Computed values

Formula, Space group, Case, Functional, Remark, Result
MgSiSb₂, "I-42d, No. 122", (102)-oriented surface, the study of adsorption in HSE06+D4 (starting from r2SCAN's structures), -, energy change on sulfur adsorption using the HSE06 hybrid functional with Grimme's D4 dispersion -0.89 eV
PtIn, P6/mmm, (0001) surface, the study of adsorption in HSE06+D4 (starting from r2SCAN's structures), on one of two sides that nearly tie, energy change on sulfur adsorption using the HSE06 hybrid functional with Grimme's D4 dispersion -0.88 eV; HSE06-D4 adsorption energy of H relative to that of S 0.18 eV
stannite-type Cu₂ZnGeSe₄, -, (001)-oriented surface, the study of adsorption in HSE06+D4 (starting from r2SCAN's structures), -, energy change on sulfur adsorption using the HSE06 hybrid functional with Grimme's D4 dispersion 1.04 eV
wurtzite-derived Mg₂SbN₃, -, (010)-oriented surface, the study of adsorption in HSE06+D4 (starting from r2SCAN+rVV10's structures), -, energy change on sulfur adsorption using the HSE06 hybrid functional with Grimme's D4 dispersion -0.44 eV
MgIn₂SnN₄, "Pc, No. 7", (010)-oriented surface, the study of adsorption in HSE06+D4 (starting from r2SCAN+rVV10's structures), -, energy change on sulfur adsorption using the HSE06 hybrid functional with Grimme's D4 dispersion -0.50 eV
kesterite Ag₂CdSnS₄, -, (110)-oriented surface, the study of adsorption in HSE06+D4 (starting from r2SCAN+rVV10's structures), -, energy change on sulfur adsorption using the HSE06 hybrid functional with Grimme's D4 dispersion 0.33 eV
Cu3Ge, Pm-3m, (111) surface, the study of adsorption in HSE06+D4 (starting from r2SCAN's structures), -, energy change on sulfur adsorption using the HSE06 hybrid functional with Grimme's D4 dispersion -0.90 eV
Ag₃TaTe₂Se₂, "F-43m, No. 216", (100)-oriented surface, the study of adsorption in HSE06+D4 (starting from r2SCAN+rVV10's structures), -, energy change on sulfur adsorption using the HSE06 hybrid functional with Grimme's D4 dispersion 0.76 eV